Computed values

Within r²SCAN+rVV10, monoclinic GeAs in #12 (remark: no self-trapped carrier was found) is found to have a self-trapping energy of the electron polaron of 0.00 eV and a self-trapping energy of a metal- or metalloid-centered electron polaron of 0.00 eV. calcium ferrite-type In$_2$SrO$_4$ was studied in r2SCAN (remark: no self-trapped carrier was found), where its self-trapping energy of the electron polaron equals 0.00 eV and its self-trapping energy of a metal- or metalloid-centered electron polaron equals 0.00 eV. Nb$_2$TiO$_7$ in #1 was studied in r2SCAN (remark: no self-trapped carrier was found), where its self-trapping energy of the electron polaron equals 0.00 eV and its self-trapping energy of a metal- or metalloid-centered electron polaron equals 0.00 eV. Within r2SCAN, GaBiO$_3$ in #54 (remark: no self-trapped carrier was found) is found to have a self-trapping energy of the electron polaron of 0.00 eV. Pb2SnO4 in P42/mbc was studied in r2SCAN (remark: no self-trapped carrier was found), where its self-trapping energy of the electron polaron equals 0.00 eV. Within r2SCAN, AlBiTeO$_6$ in #163 is found to have a self-trapping energy of the electron polaron of 0.63 eV and a depth of the electron polaron state below the conduction band minimum of 2.00 eV. Within r2SCAN, orthorhombic MgSiN$_2$ in #33 (remark: no self-trapped carrier was found) is found to have a self-trapping energy of the electron polaron of 0.00 eV and a self-trapping energy of a metal- or metalloid-centered electron polaron of 0.00 eV. BaMgO2 in P3121 was studied in r2SCAN (remark: no self-trapped carrier was found), where its self-trapping energy of the electron polaron equals 0.00 eV. Within r2SCAN, VKO$_3$ in #57 is found to have a self-trapping energy of the electron polaron of 0.69 eV, a depth of the electron polaron state below the conduction band minimum of 1.68 eV and an energy level below the CBM of an electron self-trapped on V of 1.68 eV. Within r2SCAN, Bi$_4$O$_4$Se$_3$ in #38 (remark: no self-trapped carrier was found) is found to have a self-trapping energy of the electron polaron of 0.00 eV and a self-trapping energy of a metal- or metalloid-centered electron polaron of 0.00 eV. Within r2SCAN, WSiO$_5$ in #9 is found to have a self-trapping energy of the electron polaron of 0.45 eV and a depth of the electron polaron state below the conduction band minimum of 1.30 eV. M'-type TaLuO$_4$ was studied in r2SCAN, where its self-trapping energy of the electron polaron equals 0.54 eV, its depth of the electron polaron state below the conduction band minimum equals 1.47 eV and its energy level below the CBM of an electron self-trapped on Ta equals 1.47 eV. ZrPbO$_4$ in #13 was studied in r2SCAN, where its self-trapping energy of the electron polaron equals 0.22 eV, its depth of the electron polaron state below the conduction band minimum equals 1.18 eV and its self-trapping energy of a metal- or metalloid-centered electron polaron equals 0.22 eV. double perovskite Ba2ScTaO6 in Fm-3m was studied in r2SCAN (remark: no self-trapped carrier was found), where its self-trapping energy of the electron polaron equals 0.00 eV. TiSiO$_4$ in #65 was studied in r2SCAN, where its self-trapping energy of the electron polaron equals 0.14 eV and its depth of the electron polaron state below the conduction band minimum equals 0.95 eV. Within r²SCAN+rVV10, NaAuSe$_2$O$_6$ in #2 is found to have a self-trapping energy of the electron polaron of 0.69 eV, a depth of the electron polaron state below the conduction band minimum of 1.52 eV and an energy level below the CBM of an electron self-trapped on Au of 1.52 eV. TiCa$_2$O$_4$ in #139 was studied in r2SCAN (remark: no self-trapped carrier was found), where its self-trapping energy of the electron polaron equals 0.00 eV. Within r2SCAN, Lu$_4$Ba$_3$O$_9$ in #146 (remark: no self-trapped carrier was found) is found to have a self-trapping energy of the electron polaron of 0.00 eV. SnO2 in Pbcn was studied in r2SCAN (remark: no self-trapped carrier was found), where its self-trapping energy of the electron polaron equals 0.00 eV and its self-trapping energy of a metal- or metalloid-centered electron polaron equals 0.00 eV. Within r²SCAN+rVV10, Bi3AsTe6 in R3m (remark: no self-trapped carrier was found) is found to have a self-trapping energy of the electron polaron of 0.00 eV and a self-trapping energy of a metal- or metalloid-centered electron polaron of 0.00 eV. Within r2SCAN, Al2SeO6 in P42/mnm is found to have a self-trapping energy of the electron polaron of 0.66 eV and a depth of the electron polaron state below the conduction band minimum of 1.89 eV. Ti$_2$CaSrO$_6$ in #63 was studied in r2SCAN (remark: no self-trapped carrier was found), where its self-trapping energy of the electron polaron equals 0.00 eV and its self-trapping energy of a metal- or metalloid-centered electron polaron equals 0.00 eV. Zn$_2$SiS$_4$ in #121 was studied in r2SCAN (remark: no self-trapped carrier was found), where its self-trapping energy of the electron polaron equals 0.00 eV. Within r2SCAN, beta′-MoO$_3$ in #14 (remark: no self-trapped carrier was found) is found to have a self-trapping energy of the electron polaron of 0.00 eV. Within r2SCAN, TiUNa$_2$O$_6$ in #14 is found to have a self-trapping energy of the electron polaron of 0.78 eV and a depth of the electron polaron state below the conduction band minimum of 1.51 eV. Sr2Ca(BO3)2 in C2/c was studied in r2SCAN, where its self-trapping energy of the electron polaron equals 0.42 eV, its depth of the electron polaron state below the conduction band minimum equals 2.47 eV and its energy level below the CBM of an electron self-trapped on B equals 2.47 eV. WLi$_4$O$_5$ in #2 was studied in r2SCAN, where its self-trapping energy of the electron polaron equals 0.72 eV and its depth of the electron polaron state below the conduction band minimum equals 1.79 eV. AgTaWO6 in R3 was studied in r2SCAN (remark: no self-trapped carrier was found), where its self-trapping energy of the electron polaron equals 0.00 eV. Within r²SCAN+rVV10, β-VNaO$_3$ in #62 is found to have a self-trapping energy of the electron polaron of 0.55 eV, a depth of the electron polaron state below the conduction band minimum of 1.34 eV and an energy level below the CBM of an electron self-trapped on V of 1.34 eV. Within r2SCAN, olivine-type Cd2GeO4 in Pnma (remark: no self-trapped carrier was found) is found to have a self-trapping energy of the electron polaron of 0.00 eV. WCaO$_4$ in #13 was studied in r2SCAN, where its self-trapping energy of the electron polaron equals 0.51 eV and its depth of the electron polaron state below the conduction band minimum equals 1.29 eV. CaCs$_2$Te$_2$ in #72 was studied in r2SCAN (remark: no self-trapped carrier was found), where its self-trapping energy of the electron polaron equals 0.00 eV and its self-trapping energy of a metal- or metalloid-centered electron polaron equals 0.00 eV.